atomic Cl adsorbed on Mo(110) precovered with 8.0 Cl per nm², 1.12 nm² cell / rev-vdW-DF2 (remark: the layer rearranges into a higher form than its reference, and a lower one may exist) / shortest bond from adsorbate Cl to surface Mo 2.50 Å